First-principles data

bare Co(0001), surface Co atom (bonded to 9 Co, and to Br of the adsorbate; level with the adsorbate-free surface's top heavy atom; one of 8 alike) beside reacted SiBr4 (split into BrSi (on Co) and 3 × Br (on Co)), coverage 1.19 per nm²; r2SCAN on r2SCAN+rVV10 geometries (remark: other products may be lower); Bader charge of Co (ground state): 0.09 e; Bader charge of Co (with the core hole, counting its charge): -0.02 e; local spin moment of Co (ground state): 1.84 μB; local spin moment of Co (with the core hole): 0.51 μB; range of the initial-state Co 2p3/2 shifts over the like atoms (highest less lowest): 0.07 eV
monoclinic YAl3N4 (Cm), vanadium atom occupying an Al lattice site, ordered alloy, Wyckoff position 2a, coordinated by 4 N at an average distance of 1.95 Å; r2SCAN with HSE06 band edges (remark: less sure for a partly filled d or f shell; a charge may not be stable; the host's gap may be too narrow; this method missed its lab check); transition level above valence band (0/-1): 3.61 eV; transition level below conduction band (0/-1): 0.10 eV
surface reaction TiF4(ads) + SiH3(ads) → TiF3(ads) + SiH3F(ads) on Si/Ti-terminated Ti5Si3(0001); r2SCAN+rVV10//rev-vdW-DF2 (remark: the same calculation in rev-vdW-DF2 missed its lab check; run without spin, with rev-vdW-DF2's change with spin added; the program warned about an electronic state; only an estimate, as no saddle converged); activation barrier from the separately adsorbed reactants: 0.86 eV
amorphous InZnO_x (In/Zn = 1/3), In atom (with a share of the trapped electrons; neighbours O at 2.09, 2.13, 2.16 and 2.63 Å; nearest metal Zn at 2.65 Å; 3.57 Å from the defect) at interstitial H (charge -1; as a hydroxyl; nearest metals Zn at 2.3 Å, Zn at 2.4 Å, Zn at 2.5 Å, Zn at 2.5 Å and Zn at 2.5 Å); r²SCAN (remark: not checked against measurements; a learned potential made the glass; it may ionize in a larger cell; metals trap two of the electrons, and in HSE06 such forms are almost never as stable as charge +1; without the cell's charged background, about 0.2 eV higher per unit of positive charge; with the core hole its sign may differ); initial-state In 1s binding-energy shift (relative to its element's mean in the defect-free film): 0.31 eV; initial-state In 1s binding-energy shift (relative to the same atom without the defect): 0.10 eV
the reaction Hf(N(CH3)2)4(NH)* + H* → Hf(N(CH3)2)3(NH)* + HN(CH3)2* on Hf/N-terminated HfN(100); optB88-vdW//rev-vdW-DF2 (remark: this method puts whole depositions too far uphill); reaction energy (each species adsorbed separately): 0.34 eV
θ-CuAl2 with Ta substituted on Cu sites at the (112)[1-10] symmetric tilt grain boundary, one solute per 0.83 nm² of boundary area; RPBE (remark: not checked against measurements; may depend strongly on the coverage; the fracture surfaces are metastable); Rice-Wang change in the work of separation per solute atom (negative if embrittling) (solute left where the cleavage finds it): 0.97 eV
amorphous GaZnO_x (Ga/Zn = 2/1), O atom (bonded to 2 Ga and 1 Zn at 1.83 to 1.93 Å) (the lower in coupling of 2 such), defect-free, melt-quenched sample 8; r2SCAN with semicore states (remark: such values missed their lab check; a learned potential made the glass); quadrupole coupling C_Q of ¹⁷O: 4.73 MHz
F⁻ attack on a SiH2(GeH3)-GeH3 cluster representing SiGe with Si–Ge bond rupture in aqueous medium, 2 additional explicit water molecules, 1 M etchant, associative mechanism; PBE0-D3(BJ)/SMD//B3LYP-D4 (remark: this method missed its lab check; ωB97M-V's barriers for Ge and SiGe are far above those from measured etch rates); Gibbs energy barrier at 25 °C (largest rise from the reactants or any minimum reached first): 73.1 kJ/mol; log10 of the Eyring rate per bond in s⁻¹ (25 °C, 1 mol/L of etchant): 0.0
AlH3(N(CH3)3) adsorbed on Al/Sc-terminated Al3Sc(111) precovered with 3.0 (Cp) per nm², slab area 2.03 × 10⁻¹⁴ cm² per cell; rev-vdW-DF2 (remark: this method missed its lab check on clean surfaces; the surface itself rearranges; an adsorbed state may be short-lived; it may split as it lands; may include a further rebuilding of the surface; the clean surface's cell may differ in width); change in adsorption energy from the clean surface (positive if weaker): 0.24 eV
beta-Ga2O3 (C2/m), Os atom occupying a Ga lattice site (Os_Ga), charge +2, spin 3/2, on the Ga site with 6 O at a mean 2.00 Å, about Cs symmetry, nucleus: Ga with 4 O at 1.81 to 1.90 Å, 3.41 Å from the atom with the most spin, mean of 2 alike; r2SCAN on HSE06 geometries; quadrupole coupling eQVzz/h of ⁶⁹Ga: 26.3 MHz; net spin on the atom (in its Voronoi cell): 0.008 electrons
pseudomorphic Si0.5Ge0.5 on Si(001), Ge atom (bonded to 3 Si at 2.37 to 2.41 Å and 1 Ge at 2.44 Å; 3.8 Å from the defect's centre; 4.9 Å into the Si0.5Ge0.5 from the interface) at a Ge vacancy (charge -1; spin moment 1 μB; 2.1 Å into the Si0.5Ge0.5 from the interface) in a stack; PBEsol ΔSCF on HSE06 geometries (remark: atoms' shifts narrowly missed their lab check; one small model of the interface; the mean of any spin-split line); core-level Ge 2p binding-energy shift (relative to the same atom without the defect): -0.28 eV
bare Mo(110) slab, surface Mo atom (bonded to H and 10 Mo, and to C and Ru of the adsorbate; 0.1 Å above the adsorbate-free surface's top heavy atom) beside intact adsorbed (benzene)(1,3-cyclohexadiene)ruthenium, θ = 0.89 nm⁻²; PBEsol ΔSCF on r2SCAN+rVV10 geometries (remark: its lab check passed, but had no case like this; partly dissociated, with a bond stretched by over 18%); core-level Mo 3d5/2 binding energy (from the Fermi level, calibrated to one measured line): 227.78 eV; core-level Mo 3d5/2 binding-energy shift (relative to the substrate's own line): -0.11 eV
unpassivated θ-TaN(0001), Ta-terminated, ordered monolayer of the amine C6H7N (R-NH2 → RNH2*, R = phenyl), 2-molecule cell, 4.48 molecules/nm²; optB88-vdW on rev-vdW-DF2 geometries (remark: not checked against measurements; noisy by about 0.05 eV); work function of the uncoated surface: 5.26 eV
gaseous TeMe(NiPr2)⁻, doublet, in loosely held pieces, anion of: (diisopropylamido)(methyl)tellurium; ωB97X-D3(BJ); zero-point energy: 6.231 eV
low quartz (SiO2), pair made of a Ga atom occupying a Si lattice site and an interstitial Li atom (Ga_Si–Li_i), charge +1, spin 1/2, about C1 symmetry, nucleus: O with 2 Si at 1.59 to 1.64 Å, 2.54 Å from the atom with the most spin; r2SCAN on HSE06 geometries (remark: HSE06, which gave the structure, may spread the hole too far; in a test radical the isotropic part was over 25% off the all-electron value); isotropic ¹⁷O hyperfine coupling a: -6.71 MHz; axial ¹⁷O hyperfine coupling b (A∥ = a + 2b): -13.6 MHz
the gas-phase reaction Ru(EtCp)(dmpd) + Si(NH2)4 → Ru(EtCp)(NH2) + Si(NH2)3(CH(C(CH2)(CH3))2), second reactant: a molecular model of an amino group; surface modeled: silicon nitride; dmpd: 2,4-dimethylpentadienyl; ωB97M-V//ωB97X-D3(BJ) (remark: not checked against measurements; another of the model's groups binds in the highest saddle, which may lie too low); transition-state enthalpy at 298 K (relative to the separated reactants, singlet path, step 1 of 2): 198.3 kJ/mol